DFT results

Crystal	Space group	Functional	Remark	Relative energy vs. the P6522 polymorph [meV atom⁻¹]
alpha-cristobalite SiO2	P41212	revPBE	doubtful: it includes the strain energy of another functional's geometry	-3.15